Computed values

- tetragonal Ti8CN4 (space group P-4m2), dilute-limit W incorporation: r²SCAN W solution enthalpy 1.40 eV, solution energy of W referenced to its chemical potential at saturation 1.43 eV, W solute misfit volume ΔV -0.8 Å³
- cubic Ti8CN7 (space group Fm-3m), dilute-limit W incorporation: r²SCAN W solution enthalpy 1.12 eV, solution energy of W referenced to its chemical potential at saturation 1.47 eV, W solute misfit volume ΔV 1.2 Å³
- orthorhombic ScHf3N (space group Pmn21), dilute-limit W incorporation: r²SCAN W solution enthalpy 1.05 eV, solution energy of W referenced to its chemical potential at saturation 1.30 eV, W solute misfit volume ΔV -9.0 Å³
- monoclinic Fe3Co7 (space group C2/m), dilute-limit W incorporation: r²SCAN W solution enthalpy 1.18 eV, solution energy of W referenced to its chemical potential at saturation 1.18 eV, W solute misfit volume ΔV 4.9 Å³